| Formula | Space group | System | Theory | Interatomic separation r(Zr-C) for the 4 C atoms closest to Zr [Å] | Spring constant along the Zr–C axis for each of the 4 nearest C atoms [eV/Å²] |
|---|---|---|---|---|---|
| 3C-SiC | F-43m | Zr on Si's site, neutral | r²SCAN | 2.11 | 13.9 |